formula, case, functional, adsorption energy of OOH by BEEF-vdW [eV]
2Ha-TaSe₂, "(0001) surface plane, slab: large", "BEEF-vdW, on RPBE's structures", 4.26